Calculated properties

r2SCAN+rVV10 + transition-state theory with a kT/h prefactor gives an O vacancy near the interface of amorphous HfO2 on monolayer WSe2 (2.5 Å into the amorphous HfO2 from interface 1, total charge +1, reaction: H in the O vacancy → the vacancy + H on a nearby anion) (remark: one path at one site in one model; not checked against measurements) a log10 of the zero-point-corrected forward rate per second (at 125 °C) of -15.5 and a log10 of the zero-point-corrected forward rate per second (at 400 °C) of -3.6.
rev-vdW-DF2//r2SCAN+rVV10 predicts that the reaction [C2H5O]* + Hf(NMe2)4 → NMe2* + [C2H5O]Hf(NMe2)3 (Hf(NMe2)4 = tetrakis(dimethylamido)hafnium) at a full inhibitor layer of ethanol (bound by EtOH → C2H5O* + ½ H2; 5.4 per nm²) on clean Co(0001) (supercell area of 1.47 nm²) (remark: not checked against measurements) has a reaction energy (from the separated reactants to the adsorbed products) of -0.01 eV.